First-principles data

rev-vdW-DF2 gives an ordered monolayer of the alkyne C8H6 (R-C≡CH → RCC* + ½ H2, R = phenyl) on (110) face of bare tantalum (coverage 4.35 molecules nm⁻², 2 per surface cell) (remark: this kind of calculation missed its lab check) a z_max(molecules) − z_max(uncoated surface), excluding H atoms of 5.8 Å.
rev-vdW-DF2 gives an ordered monolayer of the alcohol C10H5F17O (R-OH → RO* + H*, R = 1H,1H,2H,2H-perfluorodecyl, H* on a surface anion) on bare α-Al2O3(1-102) (3.08 molecules per nm², 3 per cell) (remark: this kind of calculation missed its lab check) a z_max(molecules) − z_max(uncoated surface), excluding H atoms of 11.9 Å.
rev-vdW-DF2 gives an ordered monolayer of the alcohol C10H5F17O (R-OH → RO* + H*, R = 1H,1H,2H,2H-perfluorodecyl, H* on a surface anion) on bare GaN(10-10) (2.03 molecules per nm², 1 per cell) (remark: this kind of calculation missed its lab check) a z_max(molecules) − z_max(uncoated surface), excluding H atoms of 8.9 Å.
rev-vdW-DF2 gives an ordered monolayer of the thiol C6HF5S (R-SH → RS* + ½ H2, R = pentafluorophenyl) on unfunctionalized TiN(100) (coverage 2.8 molecules nm⁻², 1 per surface cell) (remark: this kind of calculation missed its lab check) a z_max(molecules) − z_max(uncoated surface), excluding H atoms of 5.9 Å.
rev-vdW-DF2 predicts that an ordered monolayer of the silanetriol C11H27NO3Si (O-H* + R-Si(OH)3 → O-Si(OH)2R* + H2O, R = 11-aminoundecyl) on α-quartz SiO2(0001) with 9.7 geminal silanols per nm² (4.87 molecules per nm², 1 per cell) (remark: this kind of calculation missed its lab check; the silanes aren't cross-linked; includes a rearrangement of the surface) has a z_max(molecules) − z_max(uncoated surface), excluding H atoms of 14.7 Å.
rev-vdW-DF2 predicts that an ordered monolayer of the sulfonic acid C8H18O3S (R-SO3H → RSO3* + H*, R = octyl, H* on a surface anion) on uncoated rutile-phase SnO2(110) (coverage 4.66 molecules nm⁻², 2 per surface cell) (remark: this kind of calculation missed its lab check; sensitive to the slab's thickness; not every molecule is bonded to the surface) has a z_max(molecules) − z_max(uncoated surface), excluding H atoms of 10.9 Å.
rev-vdW-DF2 gives an ordered monolayer of the carboxylic acid C3H6O2 (R-COOH → RCOO* + ½ H2, R = ethyl) on unfunctionalized RuAl(110) (coverage 3.19 molecules nm⁻², 2 per surface cell) (remark: this kind of calculation missed its lab check; r2SCAN+rVV10's magnetism here may be an artefact) a z_max(molecules) − z_max(uncoated surface), excluding H atoms of 4.6 Å.
rev-vdW-DF2 predicts that an ordered monolayer of the carboxylic acid C11H5F17O2 (R-COOH → RCOO* + H*, R = 1H,1H,2H,2H-perfluorodecyl, H* on a surface anion) on bare ZnO(10-10) in the wurtzite structure (coverage 1.99 molecules nm⁻², 1 per surface cell) (remark: this kind of calculation missed its lab check) has a z_max(molecules) − z_max(uncoated surface), excluding H atoms of 9.3 Å.
rev-vdW-DF2 gives an ordered monolayer of the carboxylic acid C13H26O2 (R-COOH → RCOO* + ½ H2, R = dodecyl) on (10-10) face of bare ruthenium (coverage 3.49 molecules nm⁻², 2 per surface cell) (remark: this kind of calculation missed its lab check) a z_max(molecules) − z_max(uncoated surface), excluding H atoms of 12.1 Å.